With r²SCAN, we obtain for normal Zn-O bond near the interface of a-HfO2 on a-InGaZnO4 (0.4 Å into the amorphous HfO2 from interface 1, total charge 0, reaction: among the atoms of Zn-O + HF, a step that breaks Ga-O, Ga-O, Zn-O, Zn-O, O-H, Hf-O and Hf-O and forms Zn-O, O-H and Hf-O) (remark: one path at one site in one model; a more direct path may be much lower; more than one step, with one saddle converged; not checked against measurements) an ETS − EIS of 1.90 eV and a backward barrier of 2.06 eV.